DFT results

At the r2SCAN+rVV10 level, Mn2Te2Se in P63/mmc shows a density of states at the Fermi energy of 0.34 per eV per atom. According to r2SCAN+rVV10, Ta2BiS7 in C2/m has a density of states at the Fermi energy of 0.189 per eV per atom. According to r²SCAN, InSi in P-3m1 has a density of states at the Fermi energy of 0.20 per eV per atom. At the r²SCAN level, SnCrSrAs2 in R-3m shows a density of states at the Fermi energy of 0.17 per eV per atom. According to r²SCAN, SnMg2Ba in P4/nmm has a density of states at the Fermi energy of 0.16 per eV per atom. According to r²SCAN, ZrLaO2 in Fd-3m has a density of states at the Fermi energy of 0.546 per eV per atom. At the r2SCAN+rVV10 level, Co2Sb2Se5 in Pmn21 shows a density of states at the Fermi energy of 0.20 per eV per atom. According to r²SCAN, VTi2Sr3N6 in P4/nmm has a density of states at the Fermi energy of 0.09 per eV per atom.